LuNi₂B₂C (lutetium nickel borocarbide) [I4/mmm], uniaxially strained by +0.75% along [110]
functional: rev-vdW-DF2
DOS near EF (about ±0.2 eV): 0.491 states/eV per atom

Cd7 Sn1 [P4/mmm], shear strain of +4.5% between the [001] and [100] directions
functional: r²SCAN
DOS near EF (about ±0.2 eV): 0.341 states/eV per atom
τ: -0.503 GPa

1T-titanium diselenide, (0001) biaxial strain, ε = -0.8%
functional: LDA
DOS near EF (about ±0.2 eV): 0.331 states/eV per atom
average vF: 4.417 10⁵ m/s
energy difference ΔE with respect to the unstrained lattice: 1.210 meV per atom
half-trace of the in-plane stress tensor (compression negative): -1.185 GPa

InGaNSb [P3m1], -3% biaxial strain in the (0001) plane, other dimensions held
functional: PBEsol
DOS near EF (about ±0.2 eV): 0.250 states/eV per atom
half-trace of the in-plane stress tensor (compression negative): -5.415 GPa

Au2 Ca1 In1 [Fm3̄m]
functional: AM05
DOS near EF (about ±0.2 eV): 0.367 states/eV per atom
average vF: 9.980 10⁵ m/s

Re1 Zn1 [Pm3̄m]
functional: r²SCAN
DOS near EF (about ±0.2 eV): 0.833 states/eV per atom
average vF: 5.818 10⁵ m/s

Mn₂S₃ (manganese(III) sulfide) [R3̄c]
functional: rSCAN
remark: not the ground state; doubtful
DOS near EF (about ±0.2 eV): 0.350 states/eV per atom
spin polarisation near the Fermi level: 100 %

Fe1 Ni1 [R3̄m]
functional: r²SCAN
DOS near EF (about ±0.2 eV): 0.835 states/eV per atom
average vF: 3.868 10⁵ m/s
spin polarisation near the Fermi level: -67.81 %
largest local spin magnetic moment μ_spin: 2.794 Bohr magnetons
experiment: Fe0.5Ni0.5 (alloy, Fm-3m): ordered moment = 2.6 μB (for Fe, neutron diffraction and magnetometry)